Simulation summary

When MgNiI4 (space group P2/m) is calculated with HSE, the theoretical band gap is 2.61 eV. When Ga4Sc3Ca (space group P4/mmm, no. 123) is calculated with r²SCAN, the shear modulus is 37.1 GPa, the Young's modulus is 94.8 GPa, the Poisson ratio is 0.28, the density is 4.76 g/cm³, the hydrostatic bulk modulus is 71.2 GPa and the universal anisotropy index is 3.3. We ran r2SCAN+rVV10 on InRb3P2 (space group P-1, no. 2) and found that its hole mass (at 16° from a) is 0.62 m_e and its hole mass (at 10° from [110]) is 5.8 m_e. When PdRh2Zr3 (space group Cmmm, no. 65) is calculated with r²SCAN, the resistivity times mean free path along worst axis is 10.3 ×10⁻¹⁶ Ω m². We ran r2SCAN+rVV10 on Y5Te3 (space group P63/mcm, no. 193) and found that its unscreened plasma energy of free electrons is 2.82 eV, its least unscreened plasma energy over polarisations is 2.27 eV, its lowest plasmon is 15.52 eV, its plasmonic quality −ε1/ε2 at 633 nm is 0.32, its sunlight absorbed by an opaque piece is 44 % and its daylight through a 10 nm film is 39 %. We ran r2SCAN+SOC on SrCuTaS4 (space group P21/m) and found that its r2SCAN gap with the coupling is 2.13 eV. We ran HSE on C14H17N3O3 (space group P-1, no. 2) and found that its theoretical band gap is 2.42 eV. We ran r²SCAN on Ir3RuY2Si4 (space group P-4m2, no. 115) and found that its states at the Fermi level is 0.43 per eV per atom. We ran r2SCAN+rVV10 on PdNi2Te3 (space group P21/m, no. 11) and found that its absorption of a small sphere in water (400 to 700 nm) is 26 μm²/μm³ and its absorption of a small sphere in water (700 to 1350 nm) is 6.0 μm²/μm³. We ran HSE on BS (space group R3m, no. 160) and found that its theoretical band gap is 2.94 eV. Experimentally, BS (rhombohedral (r-BS), R-3m) has an optical gap of 3.1 eV (powder, absorption onset at 400 nm, p-type, UV-vis absorption). We ran r2SCAN+rVV10 on Mg2SCl2 (space group P-3m1) and found that its electron effective mass is 0.51 m_e. When ZnAu2Na2 (space group Immm, no. 71) is calculated with r²SCAN, the interband ε2 (0.5 eV) is 34, the interband ε2 (0.75 eV) is 21, the interband ε2 (1 eV) is 12, the interband ε2 (1.25 eV) is 13, the interband ε2 (1.5 eV) is 18 and the interband ε2 (2 eV) is 5.9. When ScPtP (space group Pnma) is calculated with r²SCAN, the mean Bader basin volume (Sc) is 10.2 Å³, the mean Bader basin volume (Pt) is 20.0 Å³ and the mean Bader basin volume (P) is 17.2 Å³. When AlNiScN (space group P4/nmm, no. 129) is calculated with r²SCAN, the theoretical band gap is 0.00 eV. When C10H7Cu3I2N2S (space group C2/m) is calculated with r2SCAN+rVV10, the energy above hull is 227 meV/atom, the cohesive energy is 4.87 eV/atom, the density is 3.21 g/cm³ and the formation energy with spin-orbit coupling is -0.012 eV/atom. When AuZr2ScN (space group P4/mmm, no. 123) is calculated with r²SCAN, the resistivity times mean free path along worst axis is 40.9 ×10⁻¹⁶ Ω m².